First-principles data

Crystal & Case & Functional & Remark & Average cation–anion–cation bond angle between linked octahedra [deg] \\
\hline
RbTaO3 (perovskite) & stress-free, space group Amm2, pseudocubic axes a ≤ b ≤ c & r2SCAN+rVV10 & not checked against measurements; one mode may be slightly unstable & 176.0 \\
Sr-site-substituted SrTiO3 in the perovskite structure (4 Ca per 8 f.u.) & one quasi-random cell, (001) film at -2% biaxial strain, space group P42mc, pseudocubic axes a ≤ b & r2SCAN+rVV10 & not checked against measurements; the perovskite cell's tilts and polarity may come from its cation order; for one orientation of the dopants & 160.8 \\